First-principles data

[r2SCAN+D3(BJ)] C38H22 (P21/c, #14), at 0.5 GPa (remark: doubtful: two programs disagree under rVV10): average electron effective mass = 2.95 mₑ
[r2SCAN] NbMo6 (Fmmm, #69): electronic DOS in a window of about ±0.2 eV centered on the Fermi energy = 0.493 states/eV per atom
[PBEsol] Pd2Ni2In2BiSb (Pm, #6): ΔHf = -0.27 eV atom⁻¹
[PBEsol] Sr3Zn (P4/mmm, #123), +3% biaxial strain in the (001) plane, other dimensions held: electronic DOS in a window of about ±0.2 eV centered on the Fermi energy = 0.969 states/eV per atom, average vF = 3.309 10⁵ m/s, strain energy Es = 7.549 meV per atom, mean biaxial stress (tension positive) = 1.139 GPa